When a neutral Si antisite on the C site (site 3 of 3) in rhombohedral C1 Si3 (R3, #146) (supercell of 48 atoms) is calculated with r2SCAN (remark: doubtful: the result may have an error that comes from the set-up or the analysis), the mean outward shift of the defect site's first shell of neighbours is 0.272 Å.
When a neutral Ga antisite on the P site in orthorhombic Ga4 N2 P1 Sb1 (Pmm2, #25) (32-atom host supercell, chemical potentials taken from the elemental phases) is calculated with PET-OMat-S (machine-learned potential), the formation energy is 1.66 eV.
When a neutral H interstitial defect in monoclinic Mg5 Ni1 O6 (C2/m, #12) (supercell of 36 atoms) is calculated with HSE06, the calculated widest gap near the Fermi level is 3.397 eV, the calculated gap between filled and empty levels is 3.397 eV, the net spin moment of the cell is 5 μB and the largest spin moment on one atom is 1.698 μB.
When Ti4N4SO (Cm) is calculated with PBEsol, the static dielectric constant is 13.3.
We ran BEEF-vdW on tetragonal Ba2 Ge3 In1 Zn4 (P-4m2, #115) and found that its density of states within about 0.4 eV of the Fermi level is 0.288 states/eV per atom.
We ran PBEsol on a (100)-oriented surface of orthorhombic In5 La6 Zn1 (Cmmm, #65) (8.2 Å slab) and found that its work function is 3.40 eV.
When a neutral Hf vacancy defect in orthorhombic Hf1 O4 Zn2 (Imma, #74) (supercell of 28 atoms) is calculated with HSE06, the calculated widest gap near the Fermi level is 1.985 eV, the calculated gap between filled and empty levels is 0.000 eV, the net spin moment of the cell is 4 μB and the largest spin moment on one atom is 0.751 μB.
We ran HSE06 on I substituting for Se in rock-salt ScSe (Fm-3m) (1 in 16) (remark: doubtful: it includes the strain energy of another functional's geometry) and found that its substitution energy is 2.75 eV.